{"compound": "Cd4PbS4Se", "space_group": "R3m, rhombohedral", "method": "PBEsol", "mean electron mass [electron masses]": 0.18}